DFT results

compound & symmetry & theory & remark & average volume per atom [Å^3/atom] \\
\hline
Pd5Ag2Au & Cmmm & GGA-PBEsol & - & 15 \\
Ba3CaO4 & Pm-3m & GGA-PBEsol & - & 19 \\
Cd2HgS2Se & Cmc2_1 & r²SCAN & - & 27 \\
TaNb2W8 & C2/m & MACE-MPA-0 (machine-learned potential) & - & 17 \\
Ta2CoAl3 & R-3m & GGA-PBEsol & - & 14 \\
SrCaAuAl & Amm2 & r²SCAN & - & 29 \\
Co2Cu2Al & I4/mmm & PET-OMat-S (machine-learned potential) & - & 12 \\
MoTi2Al3 & Pm & GGA-PBEsol & - & 15 \\
TiCo & Pnma & MEAM (force field) & doubtful: it relaxed to a cell whose proportions differ from the given one's by over 8% & 13 \\
HgZn4S2Te3 & R3m & GGA-PBEsol & - & 25 \\
CaAgCu4 & I-4m2 & LDA & - & 14 \\
B2 YAl & - & GGA-PBEsol & - & 23 \\